Compound; Symmetry; Method; Remark; Enthalpy of formation [eV atom⁻¹]; experiment
NiMoGe; Imma; PET-OMat-S (machine-learned potential); -; -0.10; -
Ag₂CdZr; I4̄m2; WC; doubtful: it includes the strain energy of another functional's geometry; -0.08; -
AlLuBr₂Cl₄; P1; rVV10; -; -1.95; -
magnesium cyanamide (MgCN₂); R3̄m; HSE06; doubtful: it includes the strain energy of another functional's geometry; -0.64; formation enthalpy = -61 kcal/mol (298 K)
Co₅MnAs; P4/mmm; MACE-MPA-0 (machine-learned potential); -; 0.02; -
GaAlSb2; P-4m2; PBEsol; -; -0.11; -
Ti3Te; P63/mmc; OFR2; -; -0.29; -
In₂Ag₂MgLa; P3̄m1; PBEsol; -; -0.34; -
In₄AuNi; P4/mmm; OFR2; -; -0.25; -
Cs2Rb3LiF6; C2; LDA; -; -3.03; -
ordered Mg₀.₄Zn₀.₆S₀.₂Te₀.₈; R3m; LDA; -; -0.50; -
lanthanum aluminum germanide (LaAlGe); P6̄m2; HSE06; -; -0.82; -
Pb₃BaO₄; I4mm; MACE-MPA-0 (machine-learned potential); -; -1.58; -
ordered Rb₀.₅Cs₀.₅ISe₃; Pm; LAK; doubtful: it includes the strain energy of another functional's geometry; -0.53; -
Al₃N₂P; I4̄m2; vdW-DF-cx; -; -1.01; -
SnGe₅; P6₃mc; WC; doubtful: it includes the strain energy of another functional's geometry; 0.05; -
Rb4IrO4; C2/m; MACE-MPA-0 (machine-learned potential); -; -1.29; -
Nb5WC3; P3m1; LDA; -; -0.47; -
InYKCsCl₆; R3; PBEsol; -; -1.95; -
In₃P₂As; Pmm2; r²SCAN; -; -0.38; -
Nb₂BaNaO₆; P4/mmm; r²SCAN; -; -2.93; -
SnMg₆S₈; Fm3̄m; PET-MAD-S 1.6 (machine-learned potential); -; -1.48; -
ordered In₀.₁₂₅Ga₀.₅Al₀.₃₇₅As; R3m; PBEsol; -; -0.33; -
MgBeGeTe₄; I4̄; r²SCAN; -; -0.42; -
RhCu2Al3; P4/mmm; vdW-DF-C09; -; -0.48; -
Pt₃Pd₃La₄Sr₂; I4/mmm; r²SCAN+SOC; doubtful: it includes the strain energy of another functional's geometry; -0.89; -
V₂Ti₂N₃; C2/m; WC; doubtful: it includes the strain energy of another functional's geometry; -1.54; -
YBaS₂F; P4/mmm; AM05; doubtful: it includes the strain energy of another functional's geometry; -2.74; -
ZnPdPtHf; I4̄m2; BLYP; -; -0.79; -
cobalt phosphosulfide (CoPS); Pmn2₁; PBEsol; -; -0.72; -
Ni₂Zr₂Ca; I4/mmm; PBEsol; -; -0.16; -
AuPt3; Pmmm; r²SCAN+rVV10; -; 0.05; -